Simulation summary

cubic CSiO4 (F-43m) was studied in SevenNet-0+D3(BJ) (machine-learned potential), where its V/N equals 13.6 Å^3/atom. Within DFT-PBEsol, rhombohedral TaCrC2 (R-3m) (↑↓↑↓ spin stacking of (10-11) planes) is found to have a V/N of 9.8 Å^3/atom. trigonal Ge3SSe2 (P-3m1) was studied in DFT-PBEsol, where its formation energy equals -0.25 eV atom⁻¹. Within r2SCAN+rVV10, trigonal ReSeTe (P-3m1) (remark: doubtful: it includes the strain energy of another functional's geometry) is found to have a formation energy of 0.08 eV atom⁻¹. Within DFT-PBEsol, monoclinic Hg3Cd3S4Se2 (Cm) (uniaxially strained by +1.6% along [100]) is found to have a d_max from Se to its first coordination shell of 2.655 Å and an average transverse strain of -0.590 %. triclinic Sn2Zn4SiGeN8 (P1) ((001)-plane biaxial strain: -3%, cell clamped out of plane) was studied in PW91, where its electron effective mass equals 0.18 m₀. orthorhombic Ta2V2SrO9 (Cmc2_1) was studied in DFT (r2SCAN), where its largest on-site spin moment equals 1.910 Bohr magnetons. trigonal Ga4SeS3 (P3m1) (uniaxially strained by +2.4% along [1-100]) was studied in HSE06@PBE, where its calculated band-gap energy equals 1.90 eV. HfVO4 (P4/mmm) (at 3 GPa) was studied in DFT-PBEsol, where its V/N equals 9.5 Å^3/atom. rhombohedral AlBNP (R3m) was studied in DFT (r2SCAN) (remark: without LO-TO splitting), where its highest-frequency Γ mode without LO–TO splitting equals 837 cm⁻¹. orthorhombic CoFeB2 (Pmn2_1) ((010) plane strained biaxially by -1%) was studied in DFT-PBE, where its lattice parameter along the a axis equals 2.961 Å, its lattice parameter b equals 5.381 Å, its lattice parameter c equals 3.919 Å, its theoretical density equals 7.254 g/cm3, its average nearest-neighbour interatomic distance equals 1.950 Å and its shortest bond length from Fe to its first coordination sphere equals 2.120 Å. Within DFT-PBEsol, tetragonal cuprous aluminum tetrachloride (P-42c) (remark: without LO-TO splitting) is found to have a highest-frequency Γ mode without LO–TO splitting of 500 cm⁻¹. Within DFT-PBE, rock-salt ScBi (Fm-3m) is found to have a C44 of 20.52 GPa. Within DFT-PBEsol, tetragonal zinc thiogallate (I-4) (in the ZnGa2Se4 lattice) is found to have an average nearest-neighbour interatomic distance of 2.342 Å and an average distance from the S site to its 3 nearest neighbors of 2.358 Å. Within PET-OMat-S (machine-learned potential), monoclinic AlGa3In2P6 (Cm) is found to have a VRH shear modulus G of 41.12 GPa, a Hill-averaged Young's modulus of 102.9 GPa, a ν_VRH of 0.251, an empirically estimated Vickers hardness of 6.208 GPa, a polycrystalline P-wave velocity of 5.572 km/s and a polycrystalline shear wave velocity of 3.212 km/s. Within DFT-PBE, cubic SnNiCuPd (F-43m) (P = 2.5 GPa) is found to have a V/N of 14.6 Å^3/atom.